the reaction CC(O)CHC(C)O* → CHC(C)O* + CCO* on Rh(211) / harmonic transition-state theory on r2SCAN+rVV10//rev-vdW-DF2 (remark: the same calculation in rev-vdW-DF2 missed its lab check on barriers; the slab's lower magnetic state isn't used) / log10(k_1/s⁻¹), forward step, T = 200 °C: -2.2 / log10(k_1/s⁻¹), forward step, T = 300 °C: 0.8 / log10(k_1/s⁻¹), forward step, T = 400 °C: 2.8 / log10 of the reverse rate constant in s⁻¹ at 300 °C, per site at unit coverages: -0.1